Nb5W4Mn (P4/mmm, No. 123) / r²SCAN / DOS at EF with SOC: 0.61 per eV per atom / cohesive energy including spin-orbit coupling: 6.53 eV/atom
Rh2TiS4 (C2/m) / r²SCAN / net magnetization: 0.00 μ_B/atom
La2Rh5Cu2In (P4/mbm, No. 127) / r²SCAN / hyperbolic window width: 0.00 eV / mean ε2 over 800–2500 nm (interband only, no Drude term): 44
Ag2Cr2AsS6 (C2/m, No. 12) / r²SCAN / valence-band separation Ev1 − Ev2 within the VBM spin channel: 0.30 eV
HfTi2Al (Cmcm, No. 63) / r²SCAN / heat of formation: -0.27 eV/atom
K2TlScBr6 (R3, No. 146) / r²SCAN + spin-orbit coupling / VB spin splitting: 3 meV / spin-splitting energy ΔE (CB): 13 meV / CB spin-splitting coefficient α: 0.17 eV Å
GeOCl2 (Pnna) / r²SCAN+rVV10 / heat of formation: -1.36 eV/atom
TiNiZn2 (I4/mmm) / r²SCAN / Drude plasma energy ħΩ_p: 3.63 eV / Fermi velocity vF (rms): 3.82 ×10⁵ m/s / ρ0λ product: 15.2 ×10⁻¹⁶ Ω m² / ωp,min: 3.17 eV / highest plasma frequency ωp in any direction: 3.83 eV / ρλ along the most favorable axis: 13.5 ×10⁻¹⁶ Ω m²
SrLaPt8B2 (P6/mmm, No. 191) / r²SCAN / heat of formation: -0.78 eV/atom
TmIrGe (Pnma, No. 62) / r²SCAN / Drude plasma energy ħΩ_p: 2.58 eV / Fermi velocity vF (rms): 3.98 ×10⁵ m/s / ρ0λ product: 31.7 ×10⁻¹⁶ Ω m² / ωp,min: 2.04 eV / highest plasma frequency ωp in any direction: 2.83 eV / ρλ along the most favorable axis: 24.7 ×10⁻¹⁶ Ω m²
KPbSnBr6 (P-31c, No. 163) / r²SCAN+rVV10 / heat of formation: -1.08 eV/atom
AcSeS (P21/c, No. 14) / r²SCAN+rVV10 / effective mass of electrons: 0.38 mₑ